Simulation summary

1. gaseous Hf(CF3)(OMe)3, name: trimethoxo(trifluoromethyl)hafnium: PBE0-D3(BJ)//ωB97X-D3(BJ) (remark: not checked against measurements) vertical ionization energy 9.68 eV, adiabatic ionization energy (AIE) including structural rearrangement of the cation 8.75 eV
2. otherwise hydrogen-terminated Si(110) surface, band of the rock of GeH3 bonded to Si (mixed with the motion of the slab's own bonds; 2 modes per cell) at the reacting site after the step GeH4(g) → GeH3* + H* (at two bonded surface atoms (bare Si and bare Si)), cell covering 1.3 square nanometres: PBEsol (remark: not checked against measurements; the product may have lower forms) integrated IR absorption intensity per cell, polarised along the surface normal 1.2 km/mol